Calculated properties

Compound; Case; Functional; Remark; Distance from the attacked Sn to the leaving O [Å]; Distance from the attacked Sn to the molecule's O [Å]; Distance from the molecule's O to the transferred H [Å]; Distance from the leaving O to the transferred H [Å]
vitreous ZnSnO₃; reaction Sn-O + H2O → Sn-OH + H-O of one molecule with one Sn-O bond, at one 2.29 Å bond picked for a low product, with the attacked Sn bonded to 6 O, and the leaving O to 2 Zn and 2 Sn at angles of 97°, 102° and 133° to the bond, in the product; r²SCAN+rVV10; "a learned potential made the glass; other bonds change too; the attacked bond doesn't fully break"; 2.26; 2.15; 3.22; 1.07